- YAG (Al$_{5}$Y$_{3}$O$_{12}$) (space group No. 230): PBEsol density 4.57 g/cm³, energy above competing phases -4 meV/atom; vs lab value: density = 4.56 g/cm³ (garnet, cubic)
- orthorhombic ZnAu$_{2}$Mg$_{3}$ (space group No. 65): r²SCAN density 8.45 g/cm³, cohesive energy 2.69 eV/atom, states at Fermi level 0.27 per eV per atom